Simulation summary

Ba3SrAu2O4Br2 [Cm, No. 8] (lattice fixed to that of Ba3SrAu2O4I2) was studied in DD-r2SCANH+SOC, where its calculated E_g equals 4.67 eV.

Within HISS, ScHfZnCd [P4mm, No. 99] (lattice fixed to that of ScHfZnIn) is found to have a calculated E_g of 0.00 eV.

NbVFe [Imma, No. 74] (under biaxial strain of +1.2% in the (010) plane) was studied in DFT-r2SCAN, where its calculated E_g equals 0.00 eV.

When unstrained BaAg2SnS4 (orthorhombic, I222) is measured, the band gap is 1.77 eV (single crystal). BaAg2SnS4 [I222, No. 23] (-3.6% axial strain in the [010] direction) was studied in r2SCAN+D3(BJ), where its calculated E_g equals 0.79 eV.

Within SCAN, Zr3InN [Pm-3m, No. 221] is found to have a calculated E_g of 0.00 eV.

Within DFT-PBEsol, YHfZr2N [P4/mmm, No. 123] is found to have a calculated E_g of 0.00 eV.

Na3Sr3AsSb2 [P-62m, No. 189] (under 1.5 GPa) was studied in DFT-PBEsol, where its calculated E_g equals 1.09 eV.

Experimentally, AgGaSe2 (I-42d) has a band gap of 1.8 eV. chalcopyrite silver gallium selenide [I-42d, No. 122] was studied in HISS, where its calculated E_g equals 1.83 eV.

As measured, LaCo2P2 (I4/mmm) at ambient pressure has a band gap of 0 eV (a metal, no gap). Within DFT-HSE06, ThCr2Si2-type LaCo2P2 (under 2 GPa) is found to have a calculated E_g of 0.00 eV.

IrCu2Al [F-43m] was studied in rSCAN, where its calculated E_g equals 0.00 eV.

Within DFT-HSE06, CsAuZnSe2 [Cmme, No. 67] (shear strain of +1.12% between the [001] and [100] directions) is found to have a calculated E_g of 2.72 eV.

Within HISS, SrTiSi2O7 [Cmcm, No. 63] (+1.5% uniaxial deformation along [001], cell otherwise fixed) is found to have a calculated E_g of 6.83 eV.

Within SG4, SnGe3S2Se2 [R3m] (at 6 GPa) is found to have a calculated E_g of 0.00 eV.

Experimentally, Y2C (R-3m) has a band gap of 0 eV (metallic, no gap). diyttrium carbide electride [R-3m, No. 166] was studied in SCAN, where its calculated E_g equals 0.00 eV.

Within LAK, WMo2Cr [F-43m] (-2.25% biaxial strain in the (001) plane, other dimensions held) is found to have a calculated E_g of 0.00 eV.

Within DFT-HSE06, LaIr2Al2B [P4/mmm, No. 123] is found to have a calculated E_g of 0.00 eV.